With rMS-RPBEl, we obtain for tetragonal Sc3AgIn2 (P4/mmm, no. 123) an electronic density of states near the Fermi level (within about 0.2 eV) of 0.726 states/eV per atom. Calculations on the (101) facet of tetragonal Au2ZnAt4 (I-42m, no. 121) (thickness t = 11.4 Å) with HSE06 yield a theoretical E_gap of 1.9 eV. Calculations on the (010) facet of monoclinic Ti2Mo3Si4 (P2_1/c, no. 14) (thickness t = 13.2 Å) with PBEsol yield an electronic density of states near the Fermi level (within about 0.2 eV) of 0.677 states/eV per atom. Calculations on tetragonal Li4Sr4BiSb3 (I4mm, no. 107) with PBEsol (remark: doubtful) yield a reciprocal of the direction-averaged inverse hole effective mass of 0.239 m_e. With HSE12, we obtain for tetragonal IrRhNi2 (I-4m2, no. 119) an electronic density of states near the Fermi level (within about 0.4 eV) of 0.616 states/eV per atom. Calculations on monoclinic Cd2MgZn3S6 (Pm, no. 6) with r²SCAN (remark: doubtful: it includes the strain energy of another functional's geometry) yield a formation energy of -1.0 eV/atom. Calculations on a neutral vacant Pd site (VPd) (site 2 of 3) in tetragonal ordered LaPd2Sb1.5As0.5 (P-4m2, no. 115) (30-atom supercell, referenced to the pure elements) with r2SCAN+SOC (remark: doubtful: it includes the strain energy of another functional's geometry) yield an E_form of 1.1 eV. Calculations on the (100) facet of orthorhombic ordered In0.5Al0.5As0.5Sb0.5 (Pmn2_1, no. 31) (thickness t = 10.8 Å) with HSE12 yield an electron affinity (EA) of 3.6 eV. Calculations on the (110) facet of tetragonal ordered Ba0.5Sr0.5Te (P4/mmm, no. 123) (thickness t = 13.6 Å) with HSE06 yield an E_vac − E_VBM of 4.8 eV. Calculations on an Y atom occupying a Sr lattice site (YSr) in trigonal Sr3Pt (P312, no. 149) (1/18 substitution) with r2SCAN+SOC yield an electronic density of states near the Fermi level (within about 0.4 eV) of 0.661 states/eV per atom. Calculations on a Ga atom occupying a Pd lattice site (GaPd) in PdCoO2 delafossite (1/7 substitution) with r²SCAN yield an electronic density of states near the Fermi level (within about 0.4 eV) of 0.177 states/eV per atom. With r²SCAN, we obtain for monoclinic Bi2Fe4SO8 (Pm, no. 6) (close dopant pair) (remark: not the ground state) a maximum site-projected spin moment of 4.019 μB. With HSE06, we obtain for a neutral native Pt interstitial (Pt_i) in hexagonal LaPt3Cu2 (P6/mmm, no. 191) (36-atom supercell, referenced to the pure elements) (remark: doubtful: it includes the strain energy of another functional's geometry) an E_form of 0.6 eV. Calculations on the (11-20) facet of rhombohedral ZnHfN2 (R-3m, no. 166) (thickness t = 5.0 Å) with vdW-DF3-opt1 yield an E_vac − E_VBM of 4.2 eV. Calculations on hexagonal Pd3In (P6_3/mmc, no. 194) with MACE-MPA-0 (machine-learned potential) yield a modulus of rigidity (Hill average) of 43.88 GPa, a VRH Young's modulus of 118.4 GPa, a second-order elastic constant C11 of 190.3 GPa, a second-order elastic constant C12 of 106.4 GPa, a second-order elastic constant C13 of 90.41 GPa and a second-order elastic constant C33 of 223.3 GPa. With HSE06, we obtain for a neutral native S interstitial (S_i) in monoclinic Cd5ZnS2Se4 (Cm, no. 8) (36-atom supercell, referenced to the pure elements) (remark: doubtful: it includes the strain energy of another functional's geometry) an E_form of 1.3 eV.